Calculated properties

FeB-type titanium monosilicide | DFT (LDA) | volume: 14.1 Å^3/atom
Ta₃Zr₂ [R3̄m] | DFT-PBEsol | volume: 19.1 Å^3/atom